DFT results

| formula | system | theory | remark | ΔE_mix vs. isostructural 2D CrCl₃ and 2D VCl₃ [meV atom⁻¹] |
|---|---|---|---|---|
| VCrCl6 | sheet | SevenNet-l3i5 (machine-learned potential) | doubtful: the cell and its end members may not have kept one structure | 2.486 |